At the HSE level, an Y–Mg defect pair (YAl–MgAl) in alpha-aluminum(III) oxide in R-3c, rhombohedral (charge +2, spin 3/2, about C1 symmetry, nucleus: Al with 6 O at 1.83 to 2.00 Å, 1.89 Å from the atom with the most spin) shows a quadrupole coupling eQVzz/h of ²⁷Al of -3.10 MHz, a field-gradient asymmetry η of 0.10, a net spin on the atom (in its Voronoi cell) of -0.009 electrons, a net s spin on the atom (in its PAW sphere) of -0.003 electrons, a net p spin on the atom (in its PAW sphere) of -0.005 electrons and a net d spin on the atom (in its PAW sphere) of -0.002 electrons.
According to harmonic transition-state theory on r²SCAN+rVV10//rev-vdW-DF2, the dissociation of adsorbed N2H4 to adsorbed NH2NH and H on Ru(10-15) with 1.8 preadsorbed acetylacetonate ligands per nm² (1.69 nm² cell, acac: acetylacetonate) (remark: the same calculation in rev-vdW-DF2 missed its lab check on clean surfaces' barriers; any barrier to entering the layer is left out) has a log10 of the reaction probability per collision from the gas (300 °C, if the layer doesn't block it) of 0.0.
At the HSE06-D3(BJ)//r²SCAN+rVV10 with a ωB97M-V cluster correction level, the etch step (*N)2(*NH)Si(OH) + HF(g) + NH3(g) → (*N)(*NH)SiF(OH) + *NH + NH3(g) (HF breaking the Si-N back bond (to *N), with NH3 as the proton's relay) on OH/NH-terminated β-Si3N4(0001) (6.0 OH/nm², 6.0 NH/nm²) (simulation box with 1.50 nm² in-plane area) (remark: r2SCAN+rVV10 missed its lab check on barriers; a higher saddle may lie on the way; a proton is already shared or passed in the adsorbed state; the saddle covers only a later part of the step; the surface is metastable, as it has a lower form) shows an activation barrier (from the adsorbed state) of 1.50 eV and an overall barrier (largest rise from any state to a later one, desorption included) of 1.50 eV.
According to r²SCAN on r²SCAN+rVV10 geometries, a surface Zr atom (bonded to 6 O; 1.8 Å below the adsorbate-free surface's top heavy atom) beside reacted Hf(NEt2)4 (turned into C16H41HfN4 (with H from the slab, on O)) on hydroxylated monoclinic ZrO2(-111), with 4.5 bridging OH per nm² (coverage 0.56 per nm²) (remark: other products may be lower) has a Bader charge of Zr (ground state) of 2.62 e and a Bader charge of Zr (with the core hole, counting its charge) of 2.66 e.